DFT results

Crystal & Case & Functional & d_NN(Ni–As) at q = +1 [Å] \\
\hline
gallium monoarsenide & Ni_i & r²SCAN & 2.35 \\